DFT results

H-terminated Si0.5Ge0.5(100)-(2×1) (one H per dimer atom) after addition of 3.3 HF per nm², recoil ejection of F from the surface, one trajectory with 8.195 eV imparted along the outward normal to the topmost atom, F, held to the surface by 1 F-Si bond, 1.22 nm² surface cell at 0 K by r2SCAN molecular dynamics → surface-normal KE of F (t = 6.14 fs) 6.45 eV, surface-normal KE of F (t = 13.36 fs) 4.30 eV, surface-normal KE of F (t = 22.06 fs) 2.75 eV, surface-normal KE of F (t = 31.06 fs) 1.88 eV, surface-normal KE of F (t = 44.56 fs) 1.25 eV, surface-normal KE of F (t = 59.56 fs) 0.93 eV